Computed values

CsBeSiH₅ (Pnnm, no. 58); r2SCAN; magnetic moment 0.00 μB/atom
intermetallic Ca₂Hg₅In (Amm2, no. 38); r2SCAN+rVV10; formation energy from the elements -0.44 eV/atom
SbAs₇O₂₀ (P1, no. 1); r2SCAN+rVV10; G-modulus 51 GPa; E-modulus 130 GPa
rubidium trimolybdate (Rb₂Mo₃O₁₀) (Pnma, no. 62); r2SCAN+U+rVV10; formation energy from the elements -2.06 eV/atom
MgAl₂TeSeS₂ (R3m, no. 160); HSE06; theoretical direct gap E_g^dir 2.51 eV
Cr₄Ge₂O₉Cl₂ (P321, no. 150); r2SCAN+U+rVV10; bulk modulus B 36 GPa
Bi2O3 (P-421c); HSE06; formation energy from the elements -1.10 eV/atom [observed: Bi2O3 (P21/c): formation enthalpy -577 kJ/mol (298 K)]
intermetallic Pd₆PtAu₂Hg₉ (Cmmm, no. 65); r2SCAN; magnetic moment 0.00 μB/atom
sodium lutetium oxide NaLuO₂ (R3̄m, no. 166); r2SCAN; magnetic moment 0.00 μB/atom
CoNi₂OsIr₂Pt₄ (P4/mmm, no. 123); r2SCAN (remark: the magnetic order is undecided); maximum on-site magnetic moment 2.22 μ_B; saturation magnetic polarisation J_s 0.00 T; spin polarization ratio at the Fermi energy (absolute value) 0.00 %; energy of the lowest non-ferromagnetic order relative to the ferromagnetic state -0.9 meV per magnetic atom
silver iridium oxide AgIrO₃ (Pmma, no. 51); r2SCANh; theoretical band gap E_g 0.00 eV
Na₂B₅C₂N₃ (C2/c, no. 15); r2SCAN; D_calc 2.11 g/cm³; E_hull (compound itself excluded from the hull) -4 meV per atom; cohesion energy 6.02 eV/atom
Ru2TaSn (I4/mmm), (213) surface; r2SCAN; WF 4.05 eV
palladium sulfide Pd₂S₃ (Pmmn, no. 59); r2SCAN+rVV10; D_calc 4.84 g/cm³; E_hull (compound itself excluded from the hull) 88 meV per atom; cohesion energy 3.91 eV/atom
CrMn7Si2B3 (Pmmn), (001) surface; r2SCAN (remark: on the Mn side of (001), nearest to Mn); r2SCAN activation energy for N₂ dissociation from the gas phase 0.00 eV
calcium orthotellurate (Ca₃TeO₆) (Ia3̄, no. 206); r2SCAN, harmonic; lowest Γ-point optical phonon frequency (r2SCAN, negative if imaginary) 123 cm-1; frequency of the top phonon branch at Γ at the r2SCAN level, ignoring LO-TO splitting 690 cm-1; min. cell-doubling phonon freq. (r2SCAN, imaginary as negative) 81 cm-1; largest-magnitude imaginary frequency in the r2SCAN phonon spectrum (shown as negative, 0 if none) 0 cm-1; r²SCAN maximum phonon frequency ω_max 698 cm-1; ⟨ω_ph⟩ (r2SCAN) 354 cm-1
Li3Bi3Te2O12 (Ia-3d); r2SCAN; bulk modulus B 118 GPa
nickel iridium silicide NiIrSi₂ (Pmn2₁, no. 31); r2SCAN+rVV10; D_calc 9.69 g/cm³; E_hull (compound itself excluded from the hull) 0 meV per atom; cohesion energy 6.17 eV/atom; D(E_F) 0.15 per eV per atom
niobium vanadium oxide NbVO₅ (P4/n, no. 85), (001) surface plane, sites: 1; the study of adsorption in the RPA (on RPBE's orbitals and r2SCAN+rVV10's structures); ΔE_H* (RPA) 0.08 eV
barium cobalt uranium oxide Ba₂CoUO₆ (Fm3̄m, no. 225); r2SCAN+U; formation energy from the elements -2.95 eV/atom
tantalum niobium oxide TaNb₂O₆ (P4₂/mnm, no. 136), (110) surface plane; r2SCAN; specific surface energy 1.15 J m⁻²
Cs₃K₃Ba₄Ta₂O₁₂ (F222, no. 22); r2SCAN+rVV10; G-modulus 32 GPa; E-modulus 83 GPa
intermetallic ScPt₂Zn (Fm3̄m, no. 225), (331) surface plane; r2SCAN; WF 4.35 eV
HfZrTiSi₄SbSe (Cmcm, no. 63); r2SCAN; bulk modulus B 78 GPa
Be₂PoTe (Pna2₁, no. 33); r2SCAN; bulk modulus B 55 GPa
intermetallic LaCo₃Ni₂ (P6/mmm, no. 191); r2SCAN (remark: the magnetic order is undecided); maximum on-site magnetic moment 1.80 μ_B; saturation magnetic polarisation J_s 0.69 T; spin polarization ratio at the Fermi energy (absolute value) 70 %; energy of the lowest non-ferromagnetic order relative to the ferromagnetic state 0.0 meV per magnetic atom
lead ruthenium oxide Pb₃Ru₃O₁₀ (P3̄m1, no. 164); r2SCAN; formation energy from the elements -1.25 eV/atom
Ge₂Se₃ (P3̄1m, no. 162); HSE06; theoretical band gap E_g 2.49 eV [observed: Ge2Se3 (amorphous): optical gap 1.8 eV]
BiIn₂O₃F₃ (P2₁/c, no. 14); r2SCAN; G-modulus 43 GPa; E-modulus 113 GPa
Nd₂ThO₄Te (P4/mmm, no. 123); HSE06 (remark: 4f levels left out); theoretical direct gap E_g^dir 2.92 eV; theoretical energy gap including spin-orbit interaction 2.22 eV
silver telluride Ag₇Te₄ (P1, no. 1); r2SCAN+rVV10; bulk modulus B 64 GPa
gallium selenide Ga₁₄Se₁₉ (C2, no. 5); the study of doping limits (r2SCAN+rVV10, against HSE06's band edges); n-type doping limit below the conduction band minimum 0.09 eV